Calculated properties

When a neutral N interstitial in V$_{2}$Pd (Fd$\bar{3}$m) (24-atom cell, Pd-rich) is calculated with vdW-DF3-opt1 (remark: doubtful: it includes the strain energy of another functional's geometry), the formation energy is -0.16 eV.
We ran DFT-r2SCAN on the neutral Zr vacancy (site 3 of 3) in HfZr$_{3}$Sb$_{2}$As$_{2}$ (P3m1) (32-atom cell, from the pure elements) and found that its formation energy is 2.82 eV.
When a neutral Fe-on-Si antisite defect (9-fold site) in Zr$_{2}$FeSi$_{2}$ (C2/m) (30-atom cell, from the pure elements) is calculated with DFT-HSE06 (remark: doubtful: it includes the strain energy of another functional's geometry), the formation energy is -0.48 eV.
We ran DFT-PBEsol on the neutral Fe vacancy in MnFe$_{2}$Co$_{3}$Ni$_{6}$ (P2/m) (24-atom cell, from the pure elements) and found that its formation energy is 2.26 eV.
We ran DFT-PBEsol on the neutral Se vacancy (site 1 of 2) in Pb$_{7}$Se$_{4}$Te$_{3}$ (Immm) (28-atom cell, from the pure elements) and found that its formation energy is 2.26 eV.
We ran DFT-PBEsol on a neutral Au-on-vanadium antisite defect (site 2 of 3) in V$_{5}$Au (Cmmm) (24-atom cell, Au-rich) and found that its formation energy is 0.30 eV.
When a neutral Ir-on-Hf antisite defect in HfIr$_{2}$In (I4/mmm) (32-atom cell, from the pure elements) is calculated with DFT-r2SCAN, the formation energy is 3.34 eV.
We ran DFT-PBEsol on the neutral I vacancy in LaBi$_{2}$O$_{4}$I (P4/mmm) (32-atom cell, from the pure elements) and found that its formation energy is 2.39 eV.